Calculated properties

We ran r2SCAN on a K substitutional on Si in α-silicon nitride (Wyckoff 6c, CN = 4 (N), d_avg = 1.74 Å) and found that its dNN(K–N) at q = 0 is 2.49 angstrom, its displacement of K from the lattice site in charge state 0 is 2.39 angstrom, its dNN(K–N) at q = -1 is 2.49 angstrom, its displacement of K from the lattice site in charge state -1 is 2.32 angstrom, its dNN(K–N) at q = -2 is 2.51 angstrom and its displacement of K from the lattice site in charge state -2 is 2.27 angstrom. We ran DD-RSH-CAM on a K substitutional on B in h-boron nitride (remark: this charge state isn't settled) and found that its dNN(K–N) at q = -2 is 2.39 angstrom and its displacement of K from the lattice site in charge state -2 is 1.11 angstrom.